First-principles data

Al3As2Sb [No. 44] was studied in GGA-PBEsol (remark: without LO-TO splitting), where its top optical phonon equals 350 cm-1. Cd2SeTe [No. 26] was studied in bond-order (force field), where its volume equals 30.6 Å³/atom. Within GGA-PBEsol, alpha2-trititanium aluminide (+2.4% [0001]/[1-100] shear strain) is found to have a lowest optical phonon at the zone centre (negative if imaginary) of 141.7 cm⁻¹. CsKAgAuCl6 [P42/mmc] was studied in GGA-PBEsol, where its density of states within about 0.4 eV of the Fermi level equals 0.206 states/eV per atom.